Computed values

Compound  Space group  Case  Theory  Remark  Result
Ni-Cu-In-Bi compound NiCu3InBi  P3m1  -  PET-OMat-S (machine-learned potential)  doubtful: it relaxed to a cell whose proportions differ from the given one's by over 8%  modulus of rigidity (Hill average) 14.97 GPa; Young's modulus (Voigt–Reuss–Hill average) 42.10 GPa; elastic tensor component C11 140.7 GPa; elastic tensor component C12 76.58 GPa; elastic tensor component C13 59.37 GPa; elastic tensor component C33 68.01 GPa
Hf3SSe5  P31m  -  MACE-MPA-0+D3(BJ) (machine-learned potential)  -  modulus of rigidity (Hill average) 27.47 GPa; Young's modulus (Voigt–Reuss–Hill average) 65.52 GPa; elastic tensor component C11 120.5 GPa; elastic tensor component C12 16.53 GPa; elastic tensor component C13 8.96 GPa; elastic tensor component C33 45.38 GPa
yttrium gallium aluminum silicide (Y2GaAl4Si)  Amm2  -  SevenNet-l3i5 (machine-learned potential)  doubtful: it relaxed to a cell whose proportions differ from the given one's by over 8%  modulus of rigidity (Hill average) 28.25 GPa; Young's modulus (Voigt–Reuss–Hill average) 75.99 GPa; Poisson's ratio (Voigt–Reuss–Hill average) 0.345; polycrystalline longitudinal sound velocity 5.357 km/s; transverse acoustic velocity vT in polycrystalline form 2.606 km/s; θD from elastic constants 325.9 K
SbSeCl  P6_3mc  -  rev-vdW-DF2  -  modulus of rigidity (Hill average) 13.81 GPa; Young's modulus (Voigt–Reuss–Hill average) 35.00 GPa; elastic tensor component C11 59.44 GPa; elastic tensor component C12 22.43 GPa; elastic tensor component C13 13.43 GPa
lanthanum bismuth copper oxide (LaBiCu2O4)  P-3m1  cell parameters taken from LaYCu2O4  SevenNet-l3i5 (machine-learned potential)  -  modulus of rigidity (Hill average) 13.98 GPa; Young's modulus (Voigt–Reuss–Hill average) 40.49 GPa; elastic tensor component C11 153.6 GPa; elastic tensor component C12 90.69 GPa; elastic tensor component C13 118.0 GPa; elastic tensor component C33 270.5 GPa
Sc-Zr-Ti-Pb compound ScZr4TiPb4  P4/m  -  PET-OMat-S (machine-learned potential)  -  modulus of rigidity (Hill average) 49.23 GPa; Young's modulus (Voigt–Reuss–Hill average) 125.0 GPa; elastic tensor component C11 142.2 GPa; elastic tensor component C12 64.12 GPa; elastic tensor component C13 66.14 GPa; elastic tensor component C33 138.2 GPa
magnesium tin sulfide (MgSnS3)  C2/c  -  MACE-MPA-0 (machine-learned potential)  -  modulus of rigidity (Hill average) 20.55 GPa; Young's modulus (Voigt–Reuss–Hill average) 53.46 GPa; Poisson's ratio (Voigt–Reuss–Hill average) 0.301; polycrystalline longitudinal sound velocity 4.609 km/s; transverse acoustic velocity vT in polycrystalline form 2.460 km/s; θD from elastic constants 286.1 K
CsAgRuCl6  P312  -  MACE-MPA-0 (machine-learned potential)  -  modulus of rigidity (Hill average) 3.94 GPa; Young's modulus (Voigt–Reuss–Hill average) 10.66 GPa; elastic tensor component C11 19.64 GPa; elastic tensor component C12 12.64 GPa; elastic tensor component C13 7.53 GPa; elastic tensor component C33 15.85 GPa
Cu-Pt compound Cu5Pt7  P3m1  -  EAM (force field)  -  modulus of rigidity (Hill average) 50.22 GPa; Young's modulus (Voigt–Reuss–Hill average) 138.2 GPa; elastic tensor component C11 279.8 GPa; elastic tensor component C12 183.9 GPa; elastic tensor component C13 127.9 GPa; elastic tensor component C33 244.1 GPa
Li-V-Pt-Zn compound LiVPtZn  F-43m  cell parameters taken from LiNbPtZn  PET-OMat-S (machine-learned potential)  -  modulus of rigidity (Hill average) 40.91 GPa; Young's modulus (Voigt–Reuss–Hill average) 104.8 GPa; elastic tensor component C11 110.9 GPa; elastic tensor component C12 64.20 GPa; elastic tensor component C44 59.55 GPa; Poisson's ratio (Voigt–Reuss–Hill average) 0.281
Ru-Al-Co compound Ru3Al2Co7  P3m1  -  PET-OMat-S (machine-learned potential)  -  modulus of rigidity (Hill average) 105.6 GPa; Young's modulus (Voigt–Reuss–Hill average) 266.4 GPa; elastic tensor component C11 328.5 GPa; elastic tensor component C12 126.6 GPa; elastic tensor component C13 102.5 GPa; elastic tensor component C33 356.4 GPa
TlSbSeTe  R3m  -  PET-OMAD-S (machine-learned potential)  -  modulus of rigidity (Hill average) 17.21 GPa; Young's modulus (Voigt–Reuss–Hill average) 43.53 GPa; elastic tensor component C11 61.08 GPa; elastic tensor component C12 18.24 GPa; elastic tensor component C13 23.75 GPa; elastic tensor component C33 33.44 GPa